Computed values

formula, system, method, remark, result
tetragonal TaNi2(001)/tetragonal CuPN2(101) interface, -, r²SCAN+rVV10 with HSE06 band edges, this method failed a lab check: a barrier's change between two metals on one substrate, Schottky barrier height for electrons 1.90 eV; Schottky barrier height for holes 1.39 eV
hexagonal Ti(10-10)/tetragonal LaSF(001) interface, -, r²SCAN+rVV10 with HSE06 band edges, this method failed a lab check: a barrier's change between two metals on one substrate, Schottky barrier height for electrons -0.33 eV; Schottky barrier height for holes 2.69 eV
Nb3Ga2 on GaSb(110), -, r²SCAN with HSE06 band edges, this method failed its lab check, Schottky barrier height for electrons 0.26 eV; Schottky barrier height for holes 0.28 eV
ML GeS contacted by RuO2(110), -, r²SCAN+rVV10 with HSE06 band edges, "the sheet didn't stay whole; this method failed a lab check: a barrier's change between two contacts, against spectra", Schottky barrier height for electrons 1.541 eV; Schottky barrier height for holes 0.858 eV
tetragonal TiAl(110)/tetragonal MgSb2O6(100) interface, -, r²SCAN+rVV10 with HSE06 band edges, this method failed a lab check: a barrier's change between two metals on one substrate, Schottky barrier height for electrons -0.21 eV; Schottky barrier height for holes 3.48 eV
Pt3Sn/InAlP2(001) Schottky junction, -, r²SCAN with HSE06 band edges, this method failed its lab check, Schottky barrier height for electrons 1.19 eV; Schottky barrier height for holes 1.04 eV
cubic PrH2(110)/tetragonal Ba2PbO4(001) interface, -, r²SCAN+rVV10 with HSE06 band edges, this method failed a lab check: a barrier's change between two metals on one substrate; 4f levels left out, Schottky barrier height for electrons -0.13 eV; Schottky barrier height for holes 2.54 eV
orthorhombic IrGe(101)/InSe(0001) [P63/mmc] interface, -, r²SCAN+rVV10 with HSE06 band edges, this method failed a lab check: a barrier's change between two metals on one substrate, Schottky barrier height for electrons 0.03 eV; Schottky barrier height for holes 1.10 eV
cubic Mo(110)/cubic RuS2(100) interface, -, r²SCAN+rVV10 with HSE06 band edges, this method failed a lab check: a barrier's change between two metals on one substrate, Schottky barrier height for electrons 0.11 eV; Schottky barrier height for holes 1.64 eV
substitutional S on the Si site at the TiSi(010)/Si(110) interface, impurity sheet density 1.59×10¹⁴ cm⁻², HSE06 hybrid DFT, an idealized interface; the same calculation in r2SCAN failed its lab check, electron Schottky barrier height 0.37 eV; valence-band Schottky barrier 0.78 eV
RuZn3 on Ge(111), -, r²SCAN with HSE06 band edges, this method failed its lab check, Schottky barrier height for electrons 0.67 eV; Schottky barrier height for holes -0.01 eV
Ru on GaP(001), -, r²SCAN with HSE06 band edges, this method failed a lab check: a barrier's change between two contacts on one III–V crystal; this method failed a lab check: a barrier's change between two nitrides or other such compounds on Si or Ge, Schottky barrier height for electrons 1.26 eV; Schottky barrier height for holes 0.97 eV
a-Ga0.7Sc0.3O1.5/GaN gate stack, -, r²SCAN with hybrid band edges, a learned potential made the glass; this method failed a lab check: barrier for electrons, electron barrier height 0.824 eV
VPd3/SiGe(001) Schottky junction, -, r²SCAN with HSE06 band edges, this method failed its lab check, Schottky barrier height for electrons 0.72 eV; Schottky barrier height for holes 0.32 eV
a-AlBO3/InGaAs2 gate stack, -, r²SCAN with hybrid band edges, a learned potential made the glass; this method failed its lab check, electron barrier height 4.162 eV; hole barrier height 3.797 eV
Sn(100) coating on polar orthorhombic hafnia-structured HfO2(100), -, r²SCAN+rVV10 with HSE06 band edges, -, Schottky barrier height for electrons 1.77 eV